DFT (PBEsol) gives Zr3Sc3Rh4In6 (space group #38) (at 4 GPa) a calculated bandgap energy of 0.00 eV.
DFT (r2SCAN) gives Ti2Ga3 (space group #63) (remark: doubtful: it includes the strain energy of another functional's geometry) a formation energy of -0.41 eV per atom.